Simulation summary

PbMg₂SeTe₂ [No. 156] by SevenNet-0 (machine-learned potential) -> second-order elastic constant C44 4.90 GPa, Voigt-Reuss-Hill Poisson ratio ν_VRH 0.380, longitudinal wave velocity of the polycrystalline aggregate 3.085 km/s, polycrystalline shear wave velocity 1.359 km/s, Debye temperature from elastic wave velocities 139.4 K